DFT results

[r2SCAN+rVV10] SiMe2(NMe2)2 adsorbed on bare Pt(111), adsorbed as the whole molecule, 0.94 per square nanometre: minimum N-Pt distance between adsorbate N and surface Pt = 2.24 angstrom, largest change in Si-N bond length on adsorption = 0.088 angstrom, largest change in C-N bond length on adsorption = 0.046 angstrom, largest change in Si-C bond length on adsorption = -0.021 angstrom